Calculated properties

NbSrO₃ (R3̄m, No. 166)
functional: GGA-PBE
N(E) within ~0.4 eV of EF: 0.236 states/eV per atom

Zr₃Hf₃CN₅ (P31m, No. 157)
functional: PET-MAD-S 1.6 (machine-learned potential)
mean atomic volume: 11.9 A^3/atom

Al₃Ga₂InN₆ (P1, No. 1), Mg_Ga (site 2 of 2), on 1 of 4 sublattice sites
functional: LAK
remark: doubtful: it includes the strain energy of another functional's geometry
substitution energy: 1.45 eV

Al₃SbAs₂(112̄0) surface (P3m1, No. 156), 8.3 Å slab
functional: HSE06@PBE
E_vac − E_VBM: 5.45 eV

GaMg₆Sb (Pmm2, No. 25), Bi_Sb, on 1 of 4 sublattice sites
functional: r²SCAN
substitution energy: 0.29 eV

InYN₂(110) surface (P4/mmm, No. 123), 7.2 Å slab
functional: r²SCAN
calculated energy band gap: 0.00 eV

SnCdCl₄, 2D sheet
functional: GGA-PBE
E_vac − E_VBM: 6.84 eV

InAl₂YN₄ (Cmmm, No. 65)
functional: GGA-PBE
maximum phonon frequency at Γ (simulation cell): 694.0 cm-1

sillimanite (Al2SiO5) (Pnma), P substituting for O (next to 1 Si), 1 in 20
functional: GGA-PBEsol
cell spin magnetic moment: 0.999 μ_B
max. atomic spin moment ms: 0.353 μ_B

Mg₂GeSiO₆ (R3, No. 146), neutral Ge_Si, 40-atom cell, chemical potentials of the pure elements
functional: GGA-PBE
defect formation energy: 2.98 eV

ordered Mg₀.₅Zn₀.₅O(010) surface (C2/m, No. 12), 4.5 Å slab
functional: HSEsol
E_vac − E_VBM: 5.26 eV

PtSnS₂Se₂ (C2/m, No. 12), 2D sheet, 1 ML
functional: r2SCAN+rVV10
E_vac − E_VBM: 5.75 eV